Calculated properties

r2SCAN+rVV10//rev-vdW-DF2 predicts that CH3CHI adsorbed on Ir(111) precovered with 2.9 PF3 per nm² (1.03 nm² cell) (remark: the same calculation in rev-vdW-DF2 missed its lab check on clean surfaces; an adsorbed state may be short-lived) has a formation energy E_f with respect to gaseous CH4, HI and H2 of 0.63 eV. optB88-vdW//rev-vdW-DF2 gives HCO(ads) on CO-precovered Rh(211) with a CO areal density of 9.4 × 10^14 cm⁻² (A = 1.07 nm²) (remark: the same calculation in rev-vdW-DF2 missed its lab check on clean surfaces) a formation energy E_f with respect to gaseous CH4, H2O and H2 of 1.70 eV and an adsorption energy difference from the bare surface (positive if weaker) of 0.64 eV. DFT-r2SCAN predicts that interstitial H near the Si(001)/Si2N2O interface (distance 0.8 Å into a-Si2N2O from interface 1, bonding: 1 Si (charge +1), 1 Si (charge -1), EF = VBM of Si, referenced to H2 molecules) (remark: one site in one model; includes a wider rearrangement of the stack; not checked against measurements) has a formation energy of the +1 charge state of -0.12 eV and a formation energy of the 0 charge state of 0.28 eV. optB88-vdW//rev-vdW-DF2 gives CH3C(O)CHC(CH2)O on Al/Ru-terminated RuAl(110) (remark: the same calculation in rev-vdW-DF2 missed its lab check) a formation energy E_f with respect to gaseous CH4, H2O and H2 of 3.76 eV.